| formula | symmetry | case | theory | surface formation energy [J m⁻²] |
|---|---|---|---|---|
| VO(NO3)3 | P21/c | (010) surface | r2SCAN+rVV10 | 0.1 |